Calculated properties

Task: estimate the ωB97M-V//ωB97X-D3(BJ) result for the gas-phase silylation Al(CH3CH(CH3)O)(CH3)2 + Si2H6 → Al(SiH3)(CH3)2 + SiH3OCH(CH3)2.
Answer: quantum tunnelling correction factor at 100 °C from the Eckart model for the highest transition state 1, quantum tunnelling correction factor at 200 °C from the Eckart model for the highest transition state 1, quantum tunnelling correction factor at 300 °C from the Eckart model for the highest transition state 1 and quantum tunnelling correction factor at 400 °C from the Eckart model for the highest transition state 1

Q: What does ωB97M-V//ωB97X-D3(BJ) give for the oxidative addition reaction CuCl + SiH2Cl2 → CuH(SiHCl2)Cl in the gas phase?
A: The tunneling factor κ from the Eckart model at 100 °C for the triplet pathway's highest transition state is 1, the tunneling factor κ from the Eckart model at 200 °C for the triplet pathway's highest transition state is 1, the tunneling factor κ from the Eckart model at 300 °C for the triplet pathway's highest transition state is 1 and the tunneling factor κ from the Eckart model at 400 °C for the triplet pathway's highest transition state is 1.

Task: estimate the ωB97M-V//ωB97X-D3(BJ) result for the gas-phase reaction HfI4 + Si(OH)3(Si(OH)3) → Hf(Si(OH)3)I3 + SiI(OH)3 (second reactant: a molecular model of an oxygen vacancy, which is an Si-Si bond; surface modeled: silica) (remark: another of the model's groups binds in the highest saddle, which may lie too low).
Answer: quantum tunnelling correction factor at 100 °C from the Eckart model for the highest transition state 1, quantum tunnelling correction factor at 200 °C from the Eckart model for the highest transition state 1, quantum tunnelling correction factor at 300 °C from the Eckart model for the highest transition state 1 and quantum tunnelling correction factor at 400 °C from the Eckart model for the highest transition state 1

Q: What does ωB97M-V//ωB97X-D3(BJ) give for the gas-phase protolysis Pt(acac)2 + N2H4 → Pt(NH2NH)(acac) + Hacac (Hacac: acetylacetone (enol), acac: acetylacetonate)?
A: The quantum tunnelling correction factor at 100 °C from the Eckart model for the highest transition state is 1, the quantum tunnelling correction factor at 200 °C from the Eckart model for the highest transition state is 1, the quantum tunnelling correction factor at 300 °C from the Eckart model for the highest transition state is 1 and the quantum tunnelling correction factor at 400 °C from the Eckart model for the highest transition state is 1.

Q: What does ωB97M-V//ωB97X-D3(BJ) give for the gas-phase reaction Si(CH3)3(OCH3) + Si(OH)(OSiH3)3 → Si(OH)(CH3)3 + Si(OCH3)(OSiH3)3 (second reactant: a molecular model of a lone silanol; surface modeled: silica)?
A: The quantum tunnelling correction factor at 100 °C from the Eckart model for the highest transition state is 1, the quantum tunnelling correction factor at 200 °C from the Eckart model for the highest transition state is 1, the quantum tunnelling correction factor at 300 °C from the Eckart model for the highest transition state is 1 and the quantum tunnelling correction factor at 400 °C from the Eckart model for the highest transition state is 1.

Q: What does ωB97M-V//ωB97X-D3(BJ) give for MoO2Cl2 + N2H4 → MoO(NH2NH)(OH)Cl2 (addition, gas phase)?
A: The quantum tunnelling correction factor at 100 °C from the Eckart model for the highest transition state is 5.9, the quantum tunnelling correction factor at 200 °C from the Eckart model for the highest transition state is 2.7, the quantum tunnelling correction factor at 300 °C from the Eckart model for the highest transition state is 1.9 and the quantum tunnelling correction factor at 400 °C from the Eckart model for the highest transition state is 1.6.

Q: What does ωB97M-V//ωB97X-D3(BJ) give for the reaction of Ta(CH3)3Cl2 with SiH4 to form Ta(SiH3)(CH3)2Cl2 and CH4 in the gas phase?
A: The quantum tunnelling correction factor at 100 °C from the Eckart model for the highest transition state is 1.9, the quantum tunnelling correction factor at 200 °C from the Eckart model for the highest transition state is 1.5, the quantum tunnelling correction factor at 300 °C from the Eckart model for the highest transition state is 1.3 and the quantum tunnelling correction factor at 400 °C from the Eckart model for the highest transition state is 1.2.

Q: What does ωB97M-V//ωB97X-D3(BJ) give for the gas-phase abstraction SiH(N(CH3)2)3 + OH → Si(N(CH3)2)3 + H2O?
A: The quantum tunnelling correction factor at 100 °C from the Eckart model for the highest transition state is 1, the quantum tunnelling correction factor at 200 °C from the Eckart model for the highest transition state is 1, the quantum tunnelling correction factor at 300 °C from the Eckart model for the highest transition state is 1 and the quantum tunnelling correction factor at 400 °C from the Eckart model for the highest transition state is 1.